Calculated properties

Zn4Mg2SSe5 (space group P3m1) was studied in GGA-PBEsol, where its elastic stiffness c13 equals 37.71 GPa, its elastic stiffness c33 equals 111.5 GPa, its elastic stiffness c44 equals 16.06 GPa and its ν_VRH equals 0.338. Within GGA-PBEsol, Ti3Si4C7 (space group R3m) is found to have an elastic stiffness c13 of 97.28 GPa, an elastic stiffness c33 of 402.8 GPa, an elastic stiffness c44 of 10.61 GPa and a ν_VRH of 0.374. Within r²SCAN, NiPt5Fe4 (space group P4/mmm) is found to have an elastic stiffness c13 of 174.2 GPa, an elastic stiffness c33 of 307.2 GPa, an elastic stiffness c44 of 109.4 GPa, a largest on-site spin moment of 3.298 μ_B, a ν_VRH of 0.320 and an aggregate compressional wave velocity VP of 4.721 km/s. Within GGA-PBEsol, BaIrPdO6 (space group P312) is found to have an elastic stiffness c13 of 63.51 GPa, an elastic stiffness c33 of 99.43 GPa, an elastic stiffness c44 of 33.85 GPa, a largest on-site spin moment of 0.998 μ_B, a ν_VRH of 0.340 and an aggregate compressional wave velocity VP of 4.578 km/s. Ti6Co7 (space group R-3m) was studied in GGA-PBEsol, where its elastic stiffness c13 equals 132.1 GPa, its elastic stiffness c33 equals 310.9 GPa, its elastic stiffness c44 equals 63.59 GPa, its largest on-site spin moment equals 0.659 μ_B, its ν_VRH equals 0.311 and its aggregate compressional wave velocity VP equals 6.537 km/s. Within GGA-PBEsol, CoRh (space group P3m1) is found to have an elastic stiffness c13 of 154.8 GPa, an elastic stiffness c33 of 454.0 GPa, an elastic stiffness c44 of 91.84 GPa, a largest on-site spin moment of 1.888 μ_B and a ν_VRH of 0.299. NiFeTe (space group P-3m1) was studied in DFT-LDA, where its elastic stiffness c13 equals 20.62 GPa, its elastic stiffness c33 equals 59.06 GPa, its elastic stiffness c44 equals 18.02 GPa, its largest on-site spin moment equals 2.152 μ_B, its magnetocrystalline anisotropy energy (MAE, easy axis positive) equals -0.019 meV per atom and its magneto-crystalline anisotropy energy (MAE) per volume (positive values favour an easy axis) equals -0.180 MJ/m³. Within GGA-PBEsol, CuPt4Fe3 (space group P4/mmm) is found to have an elastic stiffness c13 of 178.7 GPa, an elastic stiffness c33 of 314.9 GPa, an elastic stiffness c44 of 122.6 GPa, a largest on-site spin moment of 2.887 μ_B and a ν_VRH of 0.308. PdAuSn (space group I4mm) was studied in GGA-PBEsol, where its elastic stiffness c13 equals 124.5 GPa, its elastic stiffness c33 equals 214.6 GPa, its elastic stiffness c44 equals 22.13 GPa and its ν_VRH equals 0.423. ordered LiBa0.5Sr0.5Bi (space group P-3m1) was studied in GGA-PBEsol, where its elastic stiffness c13 equals 20.01 GPa, its elastic stiffness c33 equals 37.96 GPa, its elastic stiffness c44 equals 27.36 GPa, its ν_VRH equals 0.191, its aggregate compressional wave velocity VP equals 3.218 km/s and its vt (polycrystal) equals 1.988 km/s. Within GGA-PBEsol, K2FrF3 (space group P-3m1) is found to have an elastic stiffness c13 of 20.88 GPa, an elastic stiffness c33 of 43.41 GPa, an elastic stiffness c44 of 18.01 GPa and a ν_VRH of 0.279. MoCuAl2 (space group P4/mmm) was studied in HSE, where its elastic stiffness c13 equals 106.0 GPa, its elastic stiffness c33 equals 267.0 GPa, its elastic stiffness c44 equals 107.2 GPa, its largest on-site spin moment equals 0.615 μ_B and its ν_VRH equals 0.241. Within GGA-PBEsol, CdZn2Se2Te (space group P3m1) is found to have an elastic stiffness c13 of 34.97 GPa, an elastic stiffness c33 of 99.01 GPa, an elastic stiffness c44 of 18.13 GPa, a ν_VRH of 0.326, an aggregate compressional wave velocity VP of 3.843 km/s and a vt (polycrystal) of 1.953 km/s. TlGeVCl6 (space group P312) was studied in GGA-PBEsol, where its elastic stiffness c13 equals 14.26 GPa, its elastic stiffness c33 equals 18.97 GPa, its elastic stiffness c44 equals 8.88 GPa, its largest on-site spin moment equals 1.857 μ_B and its ν_VRH equals 0.335. Sn2AuSb (space group R3m) was studied in GGA-PBEsol, where its elastic stiffness c13 equals 62.42 GPa, its elastic stiffness c33 equals 90.74 GPa, its elastic stiffness c44 equals 22.94 GPa, its ν_VRH equals 0.399, its aggregate compressional wave velocity VP equals 3.081 km/s and its vt (polycrystal) equals 1.265 km/s. ZrYP2 (space group R-3m) was studied in GGA-PBEsol, where its elastic stiffness c13 equals 85.50 GPa, its elastic stiffness c33 equals 185.3 GPa, its elastic stiffness c44 equals 102.5 GPa, its ν_VRH equals 0.242, its aggregate compressional wave velocity VP equals 6.512 km/s and its vt (polycrystal) equals 3.798 km/s. Ni3Pt2La (space group P6/mmm) was studied in r²SCAN, where its elastic stiffness c13 equals 102.2 GPa, its elastic stiffness c33 equals 302.7 GPa, its elastic stiffness c44 equals 64.81 GPa, its largest on-site spin moment equals 0.622 μ_B, its ν_VRH equals 0.323 and its aggregate compressional wave velocity VP equals 4.500 km/s. PtCoSr2O6 (space group I4/m) was studied in GGA-PBEsol, where its elastic stiffness c13 equals 118.2 GPa, its elastic stiffness c33 equals 138.0 GPa, its elastic stiffness c44 equals 35.41 GPa, its largest on-site spin moment equals 1.750 μ_B, its ν_VRH equals 0.343 and its aggregate compressional wave velocity VP equals 5.357 km/s. Ga2RaBr6 (space group R3) was studied in rVV10, where its elastic stiffness c13 equals 7.06 GPa, its elastic stiffness c33 equals 20.80 GPa, its elastic stiffness c44 equals 5.14 GPa and its ν_VRH equals 0.369. ordered Mg0.5Hg0.25Zn0.25S (space group P3m1) was studied in GGA-PBEsol, where its elastic stiffness c13 equals 44.56 GPa, its elastic stiffness c33 equals 104.0 GPa, its elastic stiffness c44 equals 16.57 GPa, its ν_VRH equals 0.358, its aggregate compressional wave velocity VP equals 4.619 km/s and its vt (polycrystal) equals 2.172 km/s. Within GGA-PBEsol, BaIrNiCu (space group R3m) is found to have an elastic stiffness c13 of 23.78 GPa, an elastic stiffness c33 of 129.5 GPa, an elastic stiffness c44 of 9.97 GPa and a ν_VRH of 0.336. Within GGA-PBEsol, CuHfNS (space group R-3m) is found to have an elastic stiffness c13 of 100.1 GPa, an elastic stiffness c33 of 235.8 GPa, an elastic stiffness c44 of 72.02 GPa, a ν_VRH of 0.327, an aggregate compressional wave velocity VP of 5.231 km/s and a vt (polycrystal) of 2.650 km/s. Within r²SCAN, NiPdCo4 (space group P-6m2) is found to have an elastic stiffness c13 of 124.3 GPa, an elastic stiffness c33 of 387.1 GPa, an elastic stiffness c44 of 83.22 GPa, a largest on-site spin moment of 1.976 μ_B, a ν_VRH of 0.298 and an aggregate compressional wave velocity VP of 5.990 km/s. Ni2Pt2Co (space group R3m) was studied in GGA-PBEsol, where its elastic stiffness c13 equals 148.8 GPa, its elastic stiffness c33 equals 394.3 GPa, its elastic stiffness c44 equals 75.72 GPa, its largest on-site spin moment equals 1.878 μ_B, its ν_VRH equals 0.316 and its aggregate compressional wave velocity VP equals 5.092 km/s.